DFT results

formula & space group & system & theory & remark & result \\
\hline
monoclinic hafnium oxide & - & $\mathrm{Cu_{i}}$ defect, charge 0, spin 1/2, about C1 symmetry, nucleus: Hf with 7 O at 2.05 to 2.24 Å, 4.83 Å from the atom with the most spin & r2SCAN on HSE06 geometries & this charge is never the stable one & spin density integrated over the atom's Voronoi cell 0.012 electrons \\
4H-SiC & P63mc & interstitial C next to interstitial H, 4H polytype, charge 0, spin 1/2, about Cs symmetry, nucleus: Si with 4 C at 1.81 to 1.89 Å, 2.59 Å from the atom with the most spin, mean of 2 alike & r2SCAN on HSE06 geometries & - & spin density integrated over the atom's Voronoi cell 0.032 electrons \\
β-silicon nitride & - & $\mathrm{Y_{Si}}$ defect, charge 0, spin 1/2, about Cs symmetry, nucleus: Si with 4 N at 1.65 to 1.78 Å, 3.72 Å from the atom with the most spin, mean of 2 alike & HSE06 & - & spin density integrated over the atom's Voronoi cell 0.000 electrons; local p-channel spin population (PAW-sphere projection) -0.001 electrons; N$_d$↑ − N$_d$↓ in the atom's PAW sphere 0.001 electrons \\
zinc-blende GaAs & F-43m & vacancy of As next to interstitial H, charge -1, spin 1/2, about C1 symmetry, nucleus: Ga with 4 As at 2.45 to 2.46 Å, 4.13 Å from the atom with the most spin & HSE06 & this charge is never the stable one & spin density integrated over the atom's Voronoi cell 0.028 electrons; PAW-sphere s spin population of the atom 0.009 electrons; local p-channel spin population (PAW-sphere projection) 0.013 electrons; N$_d$↑ − N$_d$↓ in the atom's PAW sphere 0.003 electrons \\